Simulation summary

When Ag1 Si3 Sr2 Zn4 (P-4m2) is calculated with r2SCAN, the elastic shear modulus is 39.2 GPa, the tensile modulus is 99.2 GPa, the Poisson's ratio σ is 0.27, the crystallographic density D_x is 5.38 g/cc, the modulus of hydrostatic compression is 70.4 GPa and the universal elastic anisotropy index is 0.08. When Cr2 O8 Sr3 Y1 (P1) is calculated with r²SCAN+U, the m_e* is 2.70 m_0. We ran r²SCAN+U on B3 La1 Mn4 O10 (Cm) and found that its B 2p orbital occupancy per atom is 1.1, its occupied B 2p band center relative to the valence band maximum is -5.87 eV, its O 2p orbital occupancy per atom is 5.0 and its occupied O 2p band center relative to the valence band maximum is -4.05 eV. When Mg3Au13 (P4mm) is calculated with r2SCAN, the Au 5d orbital occupancy per atom is 9.8 and the Au 5d-band center vs. E_F (occupied states) is -4.62 eV. When HfV4Mo (F-43m) is calculated with r2SCAN, the spin contribution to the total magnetic moment with SOC is 0.61 μB per formula unit. We ran r2SCAN on Ca2Pd4Sn3Bi (P-4m2) and found that its real permittivity ε′ at 633 nm is -9.8 and its Im(ε) at 633 nm is 8.9. We ran r²SCAN+rVV10 on Br6 In1 Li1 Np1 (P-31c) and found that its n-type DOS effective mass is 12 m_0, its effective density of states in the conduction band at 300 K is 1e+21 cm^-3, its energy separation to the next conduction band of the same spin is 0.00 eV, its hole effective mass m_h* is 1.3 m_0, its hole density-of-states effective mass is 1.2 m_0 and its effective density of states for holes at T = 300 K is 3.2e+19 cm^-3. When TbCo2Ge2 (I4/mmm) is calculated with r2SCAN, the total mag. moment w/o 4f contribution is 0.00 μB per formula unit. When zinc hexathiohypodiphosphate (R-3) is calculated with r²SCAN+rVV10, the effective mass of conduction electrons within the a–b plane is 0.25 m_0 and the m_e*[001] is 1.2 m_0. We ran r2SCAN on Zr4NS (I41md) and found that its E_form is -1.22 eV atom⁻¹. When Ir1 K1 Li6 O6 (R-3m) is calculated with r2SCAN, the net magnetization is 0.00 μ_B/atom. When As2 Pd4 Y1 (Cmmm) is calculated with r2SCAN, the interband contribution to ε_2 at 3 eV is 12 and the interband contribution to ε_2 at 5 eV is 6.1.